Within DFT-PBEsol, Ga6SbAs5 (10-10) (P31m) (12.1 Å film) is found to have an ionization energy of 4.96 eV.